First-principles data

| formula | space group | case | method | remark | result |
|---|---|---|---|---|---|
| indium monophosphide (InP) | - | Mo on the In site (MoIn), M_tot = 2 μ_B at q = +1, M_tot = 1 μ_B at q = 0 | hybrid DFT (HSE06) | such energies were too low in their lab check | vertical emission energy for radiative capture of an electron by the defect in charge state +1 0.21 eV; Franck-Condon photoionization energy for electron release from charge 0 0.40 eV; vertical transition energy for radiative hole capture, initial charge state 0 0.95 eV; vertical absorption energy for exciting a valence band electron to the defect at charge +1 1.14 eV |
| wurtzite GaN | P63mc | O on N's site next to a vacancy of N, net spin 0 μB at charge +2 and 1 μB at charge +1, in a metastable form at charge +2 | hybrid DFT (HSE06) | the pair isn't bound at some charges; such energies were too low in their lab check | vertical emission energy for radiative capture of an electron by the defect in charge state +2 0.06 eV; Franck-Condon photoionization energy for electron release from charge +1 1.54 eV; vertical transition energy for radiative hole capture, initial charge state +1 1.67 eV; vertical absorption energy for exciting a valence band electron to the defect at charge +2 3.15 eV |
| monoclinic ZrO2 | P21/c | As on Zr's site, net spin 1 μB at charge -2 and 0 μB at charge -3 | HISS | one charge is never the lowest (negative U); the same atoms are lower as another defect; a lower electronic state was found; the host also self-traps holes; such values missed their lab check | vertical transition energy for radiative hole capture, initial charge state -3 4.36 eV |
| hexagonal lanthanum sesquioxide | - | N on the O site (NO), net spin moment: 0 μB for charge +7, 1 μB for charge +6, metastable defect configuration for charge +7 | DD-r2SCAN | it has rearranged away from the named sites; a lower electronic state was found; one charge is never the lowest (negative U); an unsure charge correction; such values missed their lab check | vertical emission energy for radiative capture of an electron by the defect in charge state +7 3.97 eV |
| rhombohedral lanthanum aluminium oxide | - | Cr on the Al site (CrAl), M_tot = 2 μ_B at q = +1, M_tot = 3 μ_B at q = 0 | HISS | such values missed their lab check | vertical emission energy for radiative capture of an electron by the defect in charge state +1 3.47 eV; Franck-Condon photoionization energy for electron release from charge 0 5.63 eV; vertical transition energy for radiative hole capture, initial charge state 0 0.53 eV; vertical absorption energy for exciting a valence band electron to the defect at charge +1 2.69 eV |
| zinc monoxide (ZnO) | - | N on the O site adjacent to a vacant Zn site (NO–VZn), M_tot = 2 μ_B at q = -1, M_tot = 1 μ_B at q = -2 | hybrid DFT (HSE06) | one charge is never the lowest (negative U); such energies were too low in their lab check | vertical emission energy for radiative capture of an electron by the defect in charge state -1 0.19 eV; Franck-Condon photoionization energy for electron release from charge -2 1.77 eV; vertical transition energy for radiative hole capture, initial charge state -2 0.78 eV; vertical absorption energy for exciting a valence band electron to the defect at charge -1 2.35 eV |
| beta-gallium sesquioxide | C2/m | Ti on the Ga site adjacent to a vacant O site (TiGa–VO), with the Ga site 6-coordinated by O (⟨d⟩ = 2.00 Å) and the O site 3-coordinated by Ga (⟨d⟩ = 1.87 Å), net spin moment 1 μ_B at q = +2, 0 μ_B at q = +1, q = +2 metastable | DFT (r2SCAN) | one charge is never the lowest (negative U); the pair isn't bound at some charges; such energies were too low in their lab check | vertical emission energy for radiative capture of an electron by the defect in charge state +2 0.94 eV |
| sapphire (aluminum(III) oxide) | - | oxygen divacancy (VO–VO), M_tot = 1 μ_B at q = +3, M_tot = 0 μ_B at q = +2 | DFT (r2SCAN) | one charge is never the lowest (negative U); a lower electronic state was found; the pair isn't bound at some charges; such energies were too low in their lab check | vertical emission energy for radiative capture of an electron by the defect in charge state +3 3.90 eV; Franck-Condon photoionization energy for electron release from charge +2 6.54 eV; vertical transition energy for radiative hole capture, initial charge state +2 0.61 eV; vertical absorption energy for exciting a valence band electron to the defect at charge +3 3.25 eV |